We ran rev-vdW-DF2 on MoI3 adsorbed on Si-terminated Mo3Si(110) precovered with 17.7 Si per nm² (1.35 nm² cell) (remark: the surface itself rearranges; the search may have missed a lower arrangement of the layer) and found that its d_min(Mo–Si), adsorbate Mo to surface Si is 2.44 angstrom, its d_min(I–Si), adsorbate I to surface Si is 2.69 angstrom and its longest Mo–I bond in the adsorbed species is 2.98 angstrom. When MoCl4 adsorbed on Si-terminated tetragonal MoSi2(112) precovered with 16.9 Si per nm² (1.24 nm² cell) is calculated with rev-vdW-DF2 (remark: the surface itself rearranges; the layer rearranges into a lower form than its reference; the layer has a lower arrangement that the search missed), the d_min(Mo–Si), adsorbate Mo to surface Si is 2.50 angstrom, the d_min(Cl–Si), adsorbate Cl to surface Si is 2.27 angstrom and the longest Mo–Cl bond in the adsorbed species is 2.61 angstrom.